Calculated properties

r2SCAN+rVV10 predicts that the reaction O-MoOCl3* + H2S → O-MoOCl2(SH)* + HCl (co-reactant's ligand exchange; following O-H* + MoOCl4 → O-MoOCl3* + HCl; the grafted Mo is bonded to one O of the surface) on SiO2(101) surface (α-cristobalite) bearing 4.9 OH/nm² as single silanols (lateral cell area of 1.63 nm²) (remark: not checked against measurements) has an adsorption energy before reaction (negative if bound) of -0.48 eV, a reaction energy (from the separated reactants to the separated products) of 0.26 eV, a reaction energy (from the separated reactants to the separated products, at the best site found) of 0.20 eV, a reaction energy (from the separated reactants to the adsorbed products, before desorption) of -0.03 eV and a desorption energy of the gaseous product of 0.29 eV.